| Formula | Symmetry | Method | Result |
|---|---|---|---|
| Pt2ScYSb2 | Pm | r2SCAN | mean Y Bader volume 15.1 Å3; mean Sc Bader volume 11.4 Å3; mean Pt Bader volume 26.8 Å3; mean Sb Bader volume 27.7 Å3 |
| PtIrVTa | Pmmm | r2SCAN | mean Ta Bader volume 12.8 Å3; mean V Bader volume 9.7 Å3; mean Ir Bader volume 18.8 Å3; mean Pt Bader volume 18.8 Å3 |
| BaGeP | P21/m | r2SCAN+rVV10 | mean Ba Bader volume 27.7 Å3; mean Ge Bader volume 27.2 Å3; mean P Bader volume 33.9 Å3 |
| W3V2 | P-1 | r2SCAN | mean V Bader volume 10.6 Å3; mean W Bader volume 17.6 Å3 |
| AgRh2Ca8 | Cm | r2SCAN | mean Ca Bader volume 19.7 Å3; mean Rh Bader volume 59.7 Å3; mean Ag Bader volume 57.0 Å3 |
| Ca2PtCu | Amm2 | r2SCAN | mean Ca Bader volume 14.9 Å3; mean Pt Bader volume 35.7 Å3; mean Cu Bader volume 26.8 Å3 |
| Cu2FrICl2 | P21/m | r2SCAN+rVV10 | mean Fr Bader volume 41.1 Å3; mean Cu Bader volume 13.6 Å3; mean I Bader volume 40.7 Å3; mean Cl Bader volume 30.1 Å3 |
| alpha-TiNI | Pmmn | r2SCAN+rVV10 | mean Ti Bader volume 8.3 Å3; mean N Bader volume 13.7 Å3; mean I Bader volume 40.4 Å3 |
| GaPt4MgSc2 | R-3m | r2SCAN | mean Sc Bader volume 9.5 Å3; mean Mg Bader volume 5.3 Å3; mean Pt Bader volume 23.5 Å3; mean Ga Bader volume 12.5 Å3 |
| luzonite-type Ga0.75Al0.25As | - | r2SCAN | mean Ga Bader volume 16.6 Å3; mean Al Bader volume 7.4 Å3; mean As Bader volume 31.3 Å3 |
| RuWNbTa | F-43m | r2SCAN | mean Ta Bader volume 14.2 Å3; mean Nb Bader volume 13.3 Å3; mean W Bader volume 19.0 Å3; mean Ru Bader volume 18.5 Å3 |
| Rb3ScAs2 | Ibam | r2SCAN+rVV10 | mean Rb Bader volume 32.5 Å3; mean Sc Bader volume 13.0 Å3; mean As Bader volume 52.0 Å3 |